With DFT (PBEsol), we obtain for tetragonal (P42/nmc) HfO2 with Gd on 6.25% of the cation sites and compensating vacancies on 1.56% of the O sites (clamped to the polar phase's (001) plane at -2% biaxial strain, in its own lowest orientation, one quasi-random Hf30Gd2O63 cell) (remark: the same calculation in r2SCAN+rVV10 missed its lab check) a ΔE vs. polar Pca21 film of 29.3 meV per formula unit. Calculations on antipolar orthorhombic (Pbca) HfO2 with Y on 6.25% of the cation sites and compensating vacancies on 1.56% of the O sites (clamped to the polar phase's (001) plane at 0% biaxial strain, in its own lowest orientation, one quasi-random Hf30Y2O63 cell) with r2SCAN+rVV10 (remark: not checked against measurements) yield a ΔE vs. polar Pca21 film of -14.6 meV per formula unit.